Computed values

When Ga2Mg6N in Fm-3m is calculated with HSEsol+SOC, the volume is 17.4 Å³ per atom.